DFT results

According to PBEsol, tin incorporated on the aluminum sublattice (Sn_Al) in CoAgAl2 (space group P4/mmm, No. 123) (1/16 substitution) has a density of states within about 0.4 eV of the Fermi level of 0.377 states/eV per atom, a spin polarisation near the Fermi level of -4.29 %, a net spin moment of the cell of 4.355 μB and a largest spin moment on one atom of 0.574 μB.

At the LDA level, a neutral Cu vacancy in CaCuO2 (space group P4/mmm) (32-atom cell) shows a density of states within about 0.4 eV of the Fermi level of 0.213 states/eV per atom.

According to PBE, MnNbP2 (space group P-3m1, No. 164) has a density of states within about 0.4 eV of the Fermi level of 0.615 states/eV per atom, a spin polarisation near the Fermi level of -17.19 % and a largest spin moment on one atom of 1.989 μB.

At the LDA level, a neutral titanium antisite on the aluminum site (Ti_Al) (next to 8 Al and 4 Ti) in HfGa2-type TiAl2 (24-atom host supercell) shows a density of states within about 0.4 eV of the Fermi level of 0.583 states/eV per atom.